DFT results

With a thermal average over PBEsol's bands (fitted to HSE06's), we obtain for corundum-type In$_2$O$_3$ (carriers: electrons) an electrons' conductivity mass on HSE06's bands of 0.217 mₑ.